RPBE+D4 predicts that Sn substituting for Co at the coincidence interface of Si-terminated CoSi2(111) with two sheets of graphene (one solute atom per 1.10 nm², matched at 3:7 surface cells, rotated by 10.9°, graphene strained by 0.1% and 0.1%) (remark: not checked against measurements; an idealized interface, with no sites tried inside the graphene) has a segregation energy at the most stable site, relative to a substitutional site in bulk CoSi₂ (negative = favorable segregation) of -3.10 eV.
r2SCAN meta-GGA predicts that Cu occupying an interfacial Si site in the coincidence-matched Si-terminated CoSi₂(111)/Ru(0001) heterostructure (solute replacing Si at its most open site, area per solute 0.86 nm², 7:13 surface unit-cell matching, misorientation 5.2°, Ru ε = 2% / 2%) (remark: not checked against measurements; an idealized interface, with no sites tried inside the Ru) has a segregation energy from substitutional solution in the CoSi₂ bulk (negative when the solute is bound) of -0.37 eV.